* orthorhombic intermetallic KBaHg₆(010) in Amm2: r2SCAN meta-GGA WF 2.99 eV
* orthorhombic intermetallic MnFeGa(100) in Pnma: r2SCAN meta-GGA WF 4.10 eV